First-principles data

Sr$_{2}$AuIn (No. 11) was studied in r2SCAN meta-GGA, where its spectral position of the reflectivity minimum equals 410 nm and its dip reflectance equals 29 %.
Within r2SCAN meta-GGA, PtAgZn$_{6}$ (No. 187) is found to have a spectral position of the reflectivity minimum of 560 nm and a dip reflectance of 45 %.
Zn$_{5}$Ga (No. 189) was studied in r2SCAN meta-GGA, where its spectral position of the reflectivity minimum equals 670 nm and its dip reflectance equals 72 %.
Within r²SCAN+rVV10, SrPdSb (No. 187) is found to have a spectral position of the reflectivity minimum of 740 nm and a dip reflectance of 17 %.
Sc2PtAl8 (P4/mmm) was studied in r2SCAN meta-GGA, where its spectral position of the reflectivity minimum equals 700 nm and its dip reflectance equals 53 %.
Within r2SCAN meta-GGA, NbNi$_{5}$ (No. 216) is found to have a spectral position of the reflectivity minimum of 580 nm and a dip reflectance of 57 %.
Within r2SCAN meta-GGA, Ta$_{7}$Nb$_{5}$ (No. 65) is found to have a spectral position of the reflectivity minimum of 570 nm and a dip reflectance of 43 %.
Nb2MoMn (Fm-3m) was studied in r2SCAN meta-GGA, where its spectral position of the reflectivity minimum equals 660 nm and its dip reflectance equals 55 %.
CaLa$_{2}$SbN (No. 123) was studied in r²SCAN+rVV10, where its spectral position of the reflectivity minimum equals 570 nm and its dip reflectance equals 12 %.
Mg$_{3}$Al$_{13}$ (No. 38) was studied in r2SCAN meta-GGA, where its spectral position of the reflectivity minimum equals 720 nm and its dip reflectance equals 82 %.
K2TlTeS (P21/m) was studied in r²SCAN+rVV10, where its spectral position of the reflectivity minimum equals 640 nm and its dip reflectance equals 16 %.
Within r2SCAN meta-GGA, Y$_{3}$Mg$_{3}$PdCu$_{2}$ (No. 189) is found to have a spectral position of the reflectivity minimum of 420 nm and a dip reflectance of 41 %.
La$_{2}$Cu$_{3}$Zn$_{4}$Al (No. 115) was studied in r2SCAN meta-GGA, where its spectral position of the reflectivity minimum equals 580 nm and its dip reflectance equals 54 %.
Within r2SCAN meta-GGA, Pt$_{2}$Zn$_{3}$Ge$_{2}$ (No. 194) is found to have a spectral position of the reflectivity minimum of 510 nm and a dip reflectance of 58 %.
Within r2SCAN meta-GGA, LiY$_{3}$Rh$_{2}$ (No. 164) is found to have a spectral position of the reflectivity minimum of 410 nm and a dip reflectance of 36 %.
Within r2SCAN meta-GGA, Sc5PTe4 (R-3m) is found to have a spectral position of the reflectivity minimum of 670 nm and a dip reflectance of 18 %.
Within r2SCAN meta-GGA, YbMgCd$_{2}$ (No. 225) is found to have a spectral position of the reflectivity minimum of 480 nm and a dip reflectance of 55 %.
Within r2SCAN meta-GGA, IrPdZnGa (No. 216) is found to have a spectral position of the reflectivity minimum of 590 nm and a dip reflectance of 49 %.
La$_{2}$Rh$_{4}$GeSi$_{3}$ (No. 115) was studied in r2SCAN meta-GGA, where its spectral position of the reflectivity minimum equals 420 nm and its dip reflectance equals 40 %.
Within r²SCAN+rVV10, AgBiSe$_{3}$ (No. 63) is found to have a spectral position of the reflectivity minimum of 690 nm and a dip reflectance of 41 %.
CoZnGa$_{4}$ (No. 72) was studied in r2SCAN meta-GGA, where its spectral position of the reflectivity minimum equals 420 nm and its dip reflectance equals 54 %.
Within r2SCAN meta-GGA, Ca$_{2}$MgSn (No. 123) is found to have a spectral position of the reflectivity minimum of 700 nm and a dip reflectance of 51 %.
BaCuBi2 (P4/nmm) was studied in r²SCAN+rVV10, where its spectral position of the reflectivity minimum equals 540 nm and its dip reflectance equals 27 %.
Y$_{5}$PSe$_{4}$ (No. 139) was studied in r2SCAN meta-GGA, where its spectral position of the reflectivity minimum equals 450 nm and its dip reflectance equals 14 %.
HfNiCuAl (No. 187) was studied in r2SCAN meta-GGA, where its spectral position of the reflectivity minimum equals 740 nm and its dip reflectance equals 40 %.
Within r2SCAN meta-GGA, ScHf$_{4}$Ti (No. 5) is found to have a spectral position of the reflectivity minimum of 720 nm and a dip reflectance of 53 %.
Within r2SCAN meta-GGA, Ir2ZnGe (P4/mmm) is found to have a spectral position of the reflectivity minimum of 390 nm and a dip reflectance of 41 %.
Within r2SCAN meta-GGA, Ca2AuSi (P21/m) is found to have a spectral position of the reflectivity minimum of 400 nm and a dip reflectance of 36 %.
Within r2SCAN meta-GGA, Y2VRu5Si2 (P4/mbm) is found to have a spectral position of the reflectivity minimum of 430 nm and a dip reflectance of 51 %.
Within r2SCAN meta-GGA, SrAg$_{5}$Sn$_{2}$ (No. 71) is found to have a spectral position of the reflectivity minimum of 400 nm and a dip reflectance of 43 %.
Within r2SCAN meta-GGA, PdCuAl$_{2}$ (No. 123) is found to have a spectral position of the reflectivity minimum of 700 nm and a dip reflectance of 55 %.
CuInSe2 (P-4m2) was studied in r²SCAN+rVV10, where its spectral position of the reflectivity minimum equals 440 nm and its dip reflectance equals 25 %.